{"formula": "single gas-phase pair of neutral Cu and Ir atoms", "case": "lowest electronic state found, the interaction energy over the bare nuclei's repulsion", "xc": "scalar-relativistic r2SCAN", "remark": "not checked against measurements", "screening function χ at an internuclear separation of 0.35 Å": 0.0852, "screening function χ at an internuclear separation of 0.4 Å": 0.0659, "screening function χ at an internuclear separation of 0.45 Å": 0.0520, "screening function χ at an internuclear separation of 0.5 Å": 0.0415, "screening function χ at an internuclear separation of 0.6 Å": 0.0264, "screening function χ at an internuclear separation of 0.7 Å": 0.0166}
{"formula": "amorphous InGaZnO_x (In/Ga/Zn molar ratio 1/3/2)", "case": "O atom (bonded to 2 Ga and 1 Zn; 2.85 Å from the defect) at interstitial H (charge +1; as a hydroxyl; nearest metals Ga at 2.3 Å, Zn at 2.4 Å, Ga at 3.3 Å, Zn at 3.3 Å and Zn at 3.4 Å)", "xc": "HSE06 on r2SCAN geometries", "remark": "such values missed their lab check; a learned potential made the glass", "oxygen-17 quadrupolar coupling C_Q [MHz]": 6.43}
{"formula": "α-quartz silica", "case": "Sc_Si center, net spin 1 μB at charge 0 and 0 μB at charge -1", "xc": "DD-r2SCAN", "remark": "such values missed their lab check", "photoluminescence linewidth at 0 K for recombination of a conduction-band electron with the defect in charge state 0 [eV]": 0.73, "luminescence band width at 0 K for capture of a hole by the defect with charge -1 [eV]": 0.66}
{"formula": "4-atom Pt cluster on the bare TaC(100) surface", "case": "lowest form found, unreacted with the surface", "xc": "r2SCAN+rVV10", "remark": "this method missed its lab check", "average adatom–adatom binding energy per atom of the cluster, isolated-adatom reference (positive = attractive) [eV]": 0.51, "reaction energy for cluster(N) → cluster(N−1) + isolated adatom, all adsorbed [eV]": 0.65, "formation energy per atom relative to the bulk metal [eV]": 0.53, "binding energy per atom relative to free atoms (positive = bound) [eV]": 5.58, "fragmentation energy into adsorbed clusters of 2 and 2 atoms [eV]": 0.65}
{"formula": "dissociation step *SiF(CH3)2 → *SiFCH3 + *CH3 on the (111) facet of Ir", "xc": "optB88-vdW//rev-vdW-DF2", "remark": "the same calculation in rev-vdW-DF2 missed its lab check", "activation energy (Ea) relative to the adsorbed reactant state [eV]": 0.40}
{"formula": "amorphous InGaZnO4 (cooled at 3 K/ps)", "case": "O atom (bonded to 2 In and 1 Ga; 3.02 Å from the defect) at an O vacancy holding two H (charge +2; as one H on metal and a hydroxyl; the missing O was bonded to 2 In and 1 Zn; nearest metals In at 2.1 Å, Zn at 2.1 Å, In at 2.2 Å, Ga at 2.9 Å and Zn at 3.4 Å)", "xc": "DFT-r2SCAN", "remark": "such values missed their lab check; a learned potential made the glass", "oxygen-17 quadrupolar coupling C_Q [MHz]": 5.09, "electric-field-gradient (EFG) asymmetry η": 0.26}
{"formula": "Ru substituting for Al at the Σ3 (112)[1-10] symmetric tilt grain boundary in CsCl-type NiAl", "case": "2.49 solute atoms per nm²", "xc": "LAK + Landauer transport", "remark": "the same calculation in r2SCAN missed its lab check on pure metals' clean boundaries; a lower, rearranged form isn't counted; the solute changed the boundary's structure; may not be converged", "increase in resistance-area product over the clean boundary [fΩ m²]": 0.235, "areal resistance [fΩ m²]": 0.541, "⟨R⟩, average electron reflection probability [%]": 36.1, "ballistic Landauer conductance per unit area [×10¹⁵ S/m²]": 0.6674}
{"formula": "Zr atom dissolved interstitially in amorphous Ti37Al27C36", "case": "relaxed from the largest voids, mean over sites", "xc": "DFT-r2SCAN", "remark": "a learned potential made the glass", "Zr magnetic moment at the energy minimum [μ_B]": 0.0, "equilibrium distance between Zr and the closest atom [angstrom]": 2.26}